Calculated properties

CdHgS2 in C2
functional: r2SCAN+D3(BJ)
remark: doubtful
enthalpy of mixing ΔH_mix from the P3221 end members HgS and CdS: 31.13 meV/atom